First-principles data

## HgGe2Sb2(0001) slab (R-3m, No. 166)
r²SCAN+rVV10 results
work function φ: 4.57 eV

## Ag4SnSe5 (P1, No. 1), treated as non-magnetic
optB86b-vdW results
formation energy from the elements: -0.08 eV atom⁻¹

## RbSnH (P21/m, No. 11)
HSE06 with spin-orbit coupling results
computed band gap: 0.95 eV

## NbFeGe (Ima2), no spin
r²SCAN+rVV10 results
computed band gap: 0.00 eV

## LuTa7O19 (P-6c2, No. 188)
r²SCAN+rVV10 results
G: 67 GPa
modulus of elasticity in tension: 181 GPa

## MnNi3Ge2 (P21/m)
r2SCAN results
crystal density: 8.29 g/cc
E_hull (compound itself excluded from the hull): 28 meV atom⁻¹
cohesive energy per atom: 4.43 eV atom⁻¹
density of states at the Fermi level: 0.51 per eV per atom

## Al3O3N (R-3m, No. 166)
HSE06 results
κ_L along a at 300 K (HSE06, BTE): 40.28 W m-1 K-1
bb component of the lattice thermal conductivity tensor at 300 K (BTE with HSE06 force constants): 40.28 W m-1 K-1
HSE06 lattice thermal conductivity κ_lat in the c direction at 300 K from the phonon Boltzmann equation: 44.33 W m-1 K-1
HSE06 BTE mean free path Λ_50 at 50% thermal conductivity accumulation at 300 K: 100.2 nm
directionally averaged lattice thermal conductivity κ_L of the isotopically pure crystal at 300 K from the HSE06 phonon BTE: 41.67 W m-1 K-1
four-phonon scattering fraction for heat-carrying phonons at 300 K (BTE, HSE06): 3.0 %

## TlSc4N3 (P63/mmc)
r2SCAN results
magnetic moment per atom: 0.00 μB/atom